r2SCAN ΔSCF on r2SCAN+rVV10 geometries gives a surface Hf atom (bonded to 4 O, and to Cl of the adsorbate; 0.8 Å below the adsorbate-free surface's top heavy atom) beside reacted Cl2 (split into Cl (on Hf) and Cl (on O)) on pristine (001) facet of m-HfO<sub>2</sub> (coverage 0.95 × 10¹⁴ cm⁻²) (remark: its lab check passed, but had no case like this; the surface is metastable, as it has a lower form; its calibration, in a metal, may not carry over; other products may be lower; less sure for a transition metal in a compound) a binding energy E<sub>b</sub> of the hafnium 4f7/2 level with respect to the vacuum level of the surface without adsorbates (calibrated to one measured line) of 22.06 eV.